At the transition-state theory on rev-vdW-DF2//r2SCAN+rVV10 level, the reaction O-H* + Ru(EtCp)2 → O-Ru(EtCp)* + EtCpH (Ru(EtCp)2 = bis(ethylcyclopentadienyl)ruthenium) at a full inhibitor layer of (dimethylamino)trimethylsilane (bound by SiMe3(NMe2) + H* → SiC3H9* + C2H7N; 3.1 per nm²), less one molecule per cell, on hydroxylated monoclinic HfO2(-111), with 2.3 terminal OH and 2.3 bridging OH per nm² (1.31 nm² cell, gas at 10 Pa) (remark: not checked against measurements; the reference layer relaxed to a lower form; with estimated vibrations) shows a log10(r_net / s⁻¹) per site at 150 °C, competing reactions neglected of -24.6, a log10(r_net / s⁻¹) per site at 250 °C, competing reactions neglected of -20.2 and a log10(r_net / s⁻¹) per site at 350 °C, competing reactions neglected of -17.1. At the transition-state theory on rev-vdW-DF2//r2SCAN+rVV10 level, the reaction Ru(EtCp)(dmpd) → Ru(dmpd)* + EtCp* (Ru(EtCp)(dmpd) = (2,4-dimethylpentadienyl)(ethylcyclopentadienyl)ruthenium) at a full inhibitor layer of butanethiol (bound by BuSH → C4H9S* + ½ H2; 6.1 per nm²) on clean Cu(111) (1.48 nm² periodic slab, gas held at 10 Pa) (remark: not checked against measurements; a surface atom is drawn up, over an unknown barrier; from a constrained structure, not a true saddle; its electronic state is in doubt; the final products' energy is unknown; with estimated vibrations) shows a log10(r_net / s⁻¹) per site at 150 °C, competing reactions neglected of -46.3, a log10(r_net / s⁻¹) per site at 250 °C, competing reactions neglected of -37.7 and a log10(r_net / s⁻¹) per site at 350 °C, competing reactions neglected of -31.8. According to transition-state theory on optB88-vdW//r2SCAN+rVV10, the reaction [C6H13S]* + Mo(CO)6 → [C6H13S]Mo(CO)5* + CO at a full inhibitor layer of hexanethiol (bound by HexSH → C6H13S* + ½ H2; 5.6 per nm²), less one molecule per cell, on bare TiN(100) (1.78 nm² cell, gas at 10 Pa) (remark: not checked against measurements; a higher saddle may lie on the way; from a constrained structure, not a true saddle; other bonds change too; with estimated vibrations) has a log10(r_net / s⁻¹) per site at 150 °C, competing reactions neglected of -30.0, a log10(r_net / s⁻¹) per site at 250 °C, competing reactions neglected of -24.7 and a log10(r_net / s⁻¹) per site at 350 °C, competing reactions neglected of -21.0. According to transition-state theory on optB88-vdW//r2SCAN+rVV10, the reaction HfCl4 → HfCl3* + Cl* at a full inhibitor layer of butylsilane (bound by SiH3(nBu) → SiC4H11* + ½ H2; 4.7 per nm²), less one molecule per cell, on clean W(110) (1.48 nm² periodic slab, gas held at 10 Pa) (remark: not checked against measurements; from a constrained structure, not a true saddle; other bonds change too; the reference layer relaxed to a lower form; the top may be a constrained point on the way into the layer; with estimated vibrations) has a log10(r_net / s⁻¹) per site at 150 °C, competing reactions neglected of 0.2, a log10(r_net / s⁻¹) per site at 250 °C, competing reactions neglected of 0.0 and a log10(r_net / s⁻¹) per site at 350 °C, competing reactions neglected of -0.1. According to transition-state theory on ωB97M-V//r2SCAN+rVV10, the reaction O-[C5H10F3Si]* + Ru(EtCp)2 → O-Ru(EtCp)* + [C5H10F3Si]EtCp (Ru(EtCp)2 = bis(ethylcyclopentadienyl)ruthenium) at a full inhibitor layer of (dimethylamino)dimethyl(3,3,3-trifluoropropyl)silane (bound by SiMe2(C2H4CF3)(NMe2) + H* → SiC5H10F3* + C2H7N; 2.1 per nm²), less one molecule per cell, on amorphous SiO2 with 4.1 OH per 100 Å² of surface (1.45 nm² periodic slab, gas held at 10 Pa) (remark: not checked against measurements; a higher saddle may lie on the way; an unconfirmed saddle; one patch of a glass that a learned potential made; the separated products may be too high; the slab has a lower form; with estimated vibrations) has a log10(r_net / s⁻¹) per site at 150 °C, competing reactions neglected of -38.0, a log10(r_net / s⁻¹) per site at 250 °C, competing reactions neglected of -31.2 and a log10(r_net / s⁻¹) per site at 350 °C, competing reactions neglected of -26.7. According to transition-state theory on rev-vdW-DF2//r2SCAN+rVV10, the reaction MoCl5 → MoCl4* + Cl* at a full inhibitor layer of FC6H4NH2 (bound by FC6H4NH2 + OH* → C6H5NF* + H2O; 3.6 per nm²) on amorphous Al2O3 with 7.2 OH per 100 Å² of surface (1.11 nm² periodic slab, gas held at 10 Pa) (remark: not checked against measurements; an unconfirmed saddle; one patch of a glass that a learned potential made; the adsorbed precursor is ionized, so this holds only at about one per cell; the product can fall back, so it assumes a further step that takes 1 s; the slab has a lower form; with estimated vibrations) has a log10(r_net / s⁻¹) per site at 250 °C, competing reactions neglected of -18.6, a log10(r_net / s⁻¹) per site at 400 °C, competing reactions neglected of -17.6 and a log10(r_net / s⁻¹) per site at 550 °C, competing reactions neglected of -16.9. According to transition-state theory on r2SCAN+rVV10, the reaction MoO2Cl2 → MoO2Cl* + Cl* at a full inhibitor layer of pinacolborane (bound by HBpin → BC6H12O2* + ½ H2; 2.6 per nm²), less one molecule per cell, on clean Mo(110) (1.54 nm² periodic slab, gas held at 10 Pa) (remark: not checked against measurements; the product can fall back, so it assumes a further step that takes 1 s; with estimated vibrations) has a log10(r_net / s⁻¹) per site at 250 °C, competing reactions neglected of 0.0, a log10(r_net / s⁻¹) per site at 400 °C, competing reactions neglected of 0.0 and a log10(r_net / s⁻¹) per site at 550 °C, competing reactions neglected of 0.0. According to transition-state theory on r2SCAN+rVV10, the reaction [C2H3O2]* + Ru(cymene)(chd) → [C2H3O2]Ru(cymene)* + chd (Ru(cymene)(chd) = (1,3-cyclohexadiene)(p-cymene)ruthenium) at a full inhibitor layer of acetic acid (bound by AcOH → C2H3O2* + ½ H2; 7.6 per nm²) on bare Ru(0001) (1.57 nm² cell, gas at 10 Pa) (remark: not checked against measurements; a spectator ligand has slipped on or left its metal; from a constrained structure, not a true saddle; the constraint may raise the top; with estimated vibrations) has a log10(r_net / s⁻¹) per site at 150 °C, competing reactions neglected of -33.4, a log10(r_net / s⁻¹) per site at 250 °C, competing reactions neglected of -26.9 and a log10(r_net / s⁻¹) per site at 350 °C, competing reactions neglected of -22.8.